Hf6ZrTaN8 (space group Fmm2); DFT (PBEsol); density of states within about 0.4 eV of the Fermi level: 0.263 states/eV per atom